Sc6NbO12 (R-3), neutral hydrogen interstitial (H_i), 38-atom host supercell, chemical potentials taken from the elemental phases / SevenNet-0 (machine-learned potential) / formation energy: -2.21 eV
Hf4C3S (R-3m), neutral oxygen interstitial (O_i), 32-atom host supercell, chemical potentials taken from the elemental phases / hybrid DFT (HSE06) (remark: doubtful: it includes the strain energy of another functional's geometry) / formation energy: -0.51 eV
YPdGa2Al4 (P4/mmm), neutral gallium self-interstitial (Ga_i), 32-atom host supercell, chemical potentials taken from the elemental phases / DFT (LDA) (remark: doubtful: it includes the strain energy of another functional's geometry) / formation energy: 1.65 eV
Y3Sc3In2N8 (Pm), neutral Sc interstitial, 32-atom cell, from the pure elements / PET-OMat-S (machine-learned potential) / formation energy: 4.48 eV